DFT results

Within harmonic transition-state theory on optB88-vdW//rev-vdW-DF2, the dissociation of SiIN(C(CH<sub>3</sub>)(NCH(CH<sub>3</sub>)<sub>2</sub>))(CH(CH<sub>3</sub>)<sub>2</sub>)* into iPr-amd* and SiI* on Ni-terminated δ-Ni<sub>2</sub>Si(100) (b < a < c setting) (iPr-amd: N,N'-diisopropylacetamidinate) (remark: the same calculation in rev-vdW-DF2 missed its lab check on barriers; a bond is so stretched that an adsorbate may be little more than its pieces; the surface itself rearranges; the barrier may be too low, as DFT didn't follow the whole path) is found to have a log10 of the backward rate constant in site⁻¹ s⁻¹ at 300 °C and unit coverages of 5.4.
Within harmonic transition-state theory on rev-vdW-DF2, CCCC(a) → CCC(a) + C(a), TaSi<sub>2</sub>(10-12), Si termination (remark: this method missed its lab check on barriers; the surface itself rearranges; a lower minimum than the products' lies just after the saddle) is found to have a log10 of the backward rate constant in site⁻¹ s⁻¹ at 300 °C and unit coverages of 2.9.
Within harmonic transition-state theory on RPBE//rev-vdW-DF2, the reaction cyclo[C(CH2CH3)CH2CH2CH2CH]* → cyclo[C(CH2CH3)CH2CH2CHCH]* + H* on Al-terminated RuAl(100) is found to have a log10 of the backward rate constant in site⁻¹ s⁻¹ at 300 °C and unit coverages of 4.9 and a log10 of the reactive sticking probability at 300 °C of -13.9.
Within harmonic transition-state theory on r²SCAN+rVV10//rev-vdW-DF2, the surface reaction H<sub>2</sub>(ad) → 2 H(ad) on Ru(10-15) with coadsorbed C<sub>2</sub>H<sub>5</sub> (5.9 nm⁻²) (surface cell area 1.35 nm²) (remark: the same calculation in rev-vdW-DF2 missed its lab check on clean surfaces' barriers; the layer rearranges into a lower form than its reference; the barrier may be too high, as the path starts above the reactants' lowest state; counts from the reactant's rearranged layer; the top may be too high, as its layer is in a higher form than the reactant's; the search may have missed a lower arrangement of the layer) is found to have a log10 of the backward rate constant in site⁻¹ s⁻¹ at 300 °C and unit coverages of -0.5.
N<sub>2</sub>O* → NO* + N* on Mo(110) was studied in harmonic transition-state theory on r²SCAN+rVV10//rev-vdW-DF2 (remark: the same calculation in rev-vdW-DF2 missed its lab check on barriers; it probably has a faster way to split; only an estimate, as no saddle converged; a reactant or product has no intact minimum), where its log10 of the backward rate constant in site⁻¹ s⁻¹ at 300 °C and unit coverages equals -11.1.
Within harmonic transition-state theory on r²SCAN+rVV10//rev-vdW-DF2, the reaction HCl* + O* → OH* + Cl* on Si-terminated C54-TiSi2(111) (remark: the same calculation in rev-vdW-DF2 missed its lab check on barriers) is found to have a log10 of the backward rate constant in site⁻¹ s⁻¹ at 300 °C and unit coverages of 8.8.
Within harmonic transition-state theory on RPBE//rev-vdW-DF2, the dissociation of adsorbed SiI<sub>3</sub>N(CH<sub>3</sub>)<sub>2</sub> into adsorbed N(CH<sub>3</sub>)<sub>2</sub> and SiI<sub>3</sub> on the Si-terminated (112) surface of tetragonal WSi<sub>2</sub> (remark: only an estimate, as no saddle converged; further bonds break past the saddle) is found to have a log10 of the backward rate constant in site⁻¹ s⁻¹ at 300 °C and unit coverages of -5.9 and a log10 of the reactive sticking probability at 300 °C of -13.6.
Within harmonic transition-state theory on optB88-vdW//rev-vdW-DF2, scission of surface-bound I2 to 2 surface-bound I atoms on the Al/Sc termination of Al<sub>3</sub>Sc(111) (remark: the same calculation in rev-vdW-DF2 missed its lab check on barriers; no saddle, as the path falls straight to the products; a reactant or product has no intact minimum) is found to have a log10 of the backward rate constant in site⁻¹ s⁻¹ at 300 °C and unit coverages of -6.5.
AlCl₃(a) → AlCl₂(a) + Cl(a) on the W(110) facet was studied in harmonic transition-state theory on rev-vdW-DF2 (remark: this method missed its lab check on barriers; a pose with a barely broken bond is lower; it probably has a faster way to split), where its log10 of the backward rate constant in site⁻¹ s⁻¹ at 300 °C and unit coverages equals 10.4.
Within harmonic transition-state theory on r²SCAN+rVV10//rev-vdW-DF2, SiHN(C(CH<sub>3</sub>)(NCH(CH<sub>3</sub>)<sub>2</sub>))(CH(CH<sub>3</sub>)<sub>2</sub>)* decomposition to SiH* and iPr-amd* on NiSi(111) with Ni/Si termination (iPr-amd: N,N'-diisopropylacetamidinate) (remark: the same calculation in rev-vdW-DF2 missed its lab check on barriers; the saddle has no imaginary mode on a rigid slab) is found to have a log10 of the backward rate constant in site⁻¹ s⁻¹ at 300 °C and unit coverages of 0.2.
Within harmonic transition-state theory on RPBE//rev-vdW-DF2, the reaction Al(CH3)2(Cp)* → Al(CH3)2* + (Cp)* on Al-terminated γ-TiAl(110) (remark: only an estimate, as no saddle converged; further bonds break past the saddle) is found to have a log10 of the backward rate constant in site⁻¹ s⁻¹ at 300 °C and unit coverages of 5.0 and a log10 of the reactive sticking probability at 300 °C of -11.1.
dissociation of adsorbed SiFI<sub>2</sub> into adsorbed SiFI and an adsorbed I atom on Si-terminated MnP-type RhSi(011) (axes b < a < c) was studied in harmonic transition-state theory on rev-vdW-DF2 (remark: this method missed its lab check on barriers; no saddle was found on the path), where its log10 of the backward rate constant in site⁻¹ s⁻¹ at 300 °C and unit coverages equals 8.5.
Within harmonic transition-state theory on RPBE//rev-vdW-DF2, dissociation of adsorbed Si<sub>2</sub>H<sub>6</sub> into 2 adsorbed SiH<sub>3</sub> on Rh(111) at a Cl precoverage of 4.0 nm⁻² (surface cell area 1.01 nm²) (remark: an adsorbed state may be short-lived; the path may rise further; only an estimate, as no saddle converged; further bonds break past the saddle) is found to have a log10 of the backward rate constant in site⁻¹ s⁻¹ at 300 °C and unit coverages of -10.8.
the *BH<sub>2</sub>OCH(CH<sub>2</sub>N(CH<sub>3</sub>)<sub>2</sub>)(CH<sub>3</sub>) → *dmap + *BH<sub>2</sub> step on copper (111) (dmap: 1-dimethylamino-2-propoxide) was studied in harmonic transition-state theory on RPBE//rev-vdW-DF2, where its log10 of the backward rate constant in site⁻¹ s⁻¹ at 300 °C and unit coverages equals 9.2 and its log10 of the reactive sticking probability at 300 °C equals -24.3.
Within harmonic transition-state theory on RPBE//rev-vdW-DF2, the dissociation of adsorbed SiIOH into adsorbed OH and SiI on the Si-terminated (112) surface of tetragonal MoSi<sub>2</sub> (remark: the surface itself rearranges; no saddle, as the path falls straight to the products; further bonds break past the saddle) is found to have a log10 of the backward rate constant in site⁻¹ s⁻¹ at 300 °C and unit coverages of 8.4.
Within harmonic transition-state theory on r²SCAN+rVV10//rev-vdW-DF2, the transfer of one chlorine atom from adsorbed Mo(NH)Cl to the Mo/N-terminated β-Mo<sub>2</sub>N(001) surface to leave adsorbed Mo(NH) (remark: the same calculation in rev-vdW-DF2 missed its lab check on barriers; the program warned about an electronic state) is found to have a log10 of the backward rate constant in site⁻¹ s⁻¹ at 300 °C and unit coverages of 11.8.
Within harmonic transition-state theory on optB88-vdW//rev-vdW-DF2, F atom transfer from adsorbed SiFI2 to the Si-terminated NbSi2(10-12) surface, leaving SiI2* (remark: the same calculation in rev-vdW-DF2 missed its lab check on barriers; the surface itself rearranges) is found to have a log10 of the backward rate constant in site⁻¹ s⁻¹ at 300 °C and unit coverages of 9.1.
the cleavage of one O atom from adsorbed HCHO to form CH<sub>2</sub>* and O* on the Sc/Si termination of ScSi(010) (axes chosen so that c < a < b) was studied in harmonic transition-state theory on r²SCAN+rVV10//rev-vdW-DF2 (remark: the same calculation in rev-vdW-DF2 missed its lab check on barriers; the program warned about an electronic state), where its log10 of the backward rate constant in site⁻¹ s⁻¹ at 300 °C and unit coverages equals -4.3.
iodine transfer from adsorbed SiI<sub>3</sub>N(C(CH<sub>3</sub>)(NCH<sub>3</sub>))(CH<sub>3</sub>) to the Si-terminated (111) face of NiSi<sub>2</sub> (forming SiI<sub>2</sub>N(C(CH<sub>3</sub>)(NCH<sub>3</sub>))(CH<sub>3</sub>)* + I*) was studied in harmonic transition-state theory on RPBE//rev-vdW-DF2, where its log10 of the backward rate constant in site⁻¹ s⁻¹ at 300 °C and unit coverages equals 1.4 and its log10 of the reactive sticking probability at 300 °C equals -17.8.
the surface reaction TaCl<sub>5</sub>* + H* → TaCl<sub>4</sub>* + HCl* on the Al-terminated Al<sub>3</sub>Ta(110) surface was studied in harmonic transition-state theory on r²SCAN+rVV10//rev-vdW-DF2 (remark: the same calculation in rev-vdW-DF2 missed its lab check on barriers; the program warned about an electronic state; only an estimate, as no saddle converged), where its log10 of the backward rate constant in site⁻¹ s⁻¹ at 300 °C and unit coverages equals 5.2.
Within harmonic transition-state theory on r²SCAN+rVV10//rev-vdW-DF2, SiH<sub>3</sub>OC(CF<sub>3</sub>)(CHC(CF<sub>3</sub>)(O))(ads) → SiH<sub>2</sub>OC(CF<sub>3</sub>)(CHC(CF<sub>3</sub>)(O))(ads) + H(ads) on Ir(211) (remark: the same calculation in rev-vdW-DF2 missed its lab check on barriers; a pose with a barely broken bond is lower; it probably has a faster way to split; the saddle is mainly another motion than the bond's breaking) is found to have a log10 of the backward rate constant in site⁻¹ s⁻¹ at 300 °C and unit coverages of -5.5.
Ta(NH<sub>2</sub>)Cl<sub>4</sub>* → TaCl<sub>4</sub>* + NH<sub>2</sub>* on the N-terminated ε-TaN(10-11) surface was studied in harmonic transition-state theory on rev-vdW-DF2 (remark: this method missed its lab check on barriers), where its log10 of the backward rate constant in site⁻¹ s⁻¹ at 300 °C and unit coverages equals 1.1.
Hf(NH<sub>2</sub>)I<sub>2</sub>* dissociation into HfI<sub>2</sub>* and NH<sub>2</sub>* on the Hf/N-terminated HfN(100) surface was studied in harmonic transition-state theory on r²SCAN+rVV10//rev-vdW-DF2 (remark: the same calculation in rev-vdW-DF2 missed its lab check on barriers; the program warned about an electronic state), where its log10 of the backward rate constant in site⁻¹ s⁻¹ at 300 °C and unit coverages equals 8.6.
the reaction Ti(C2H5)CpCl2* → Ti(C2H4)CpCl2* + H* on Al-terminated Al3Ti(110) was studied in harmonic transition-state theory on r²SCAN+rVV10//rev-vdW-DF2 (remark: the same calculation in rev-vdW-DF2 missed its lab check on barriers; may include the slab's own magnetism; the barrier may be too low, as DFT didn't follow the whole path; the barrier may be far too high, as the path may not begin at the reactant's lowest pose), where its log10 of the backward rate constant in site⁻¹ s⁻¹ at 300 °C and unit coverages equals 8.8.